{"formula": "amorphous form of InGaZnO4", "case": "O atom (bonded to 2 In and 2 Ga; 3.43 Å from the defect) at interstitial H (charge +1; as a hydroxyl; nearest metals In at 2.5 Å, Ga at 2.6 Å, Ga at 2.7 Å, Zn at 2.7 Å and In at 3.0 Å)", "xc": "r2SCAN", "remark": "such values missed their lab check; a learned potential made the glass", "¹⁷O quadrupolar coupling constant C_Q [MHz]": -2.23, "EFG tensor asymmetry": 0.49}